Simulation summary

## RbNaTl<sub>2</sub>I<sub>4</sub> (space group #10)
r²SCAN shifted to the HSE06 gap+SOC results
refractive index along the b axis at 589 nm: 2.19
refractive index n at 25° from [100] (λ = 589 nm): 2.20
589 nm refractive index for polarization 44° off the c-axis: 2.20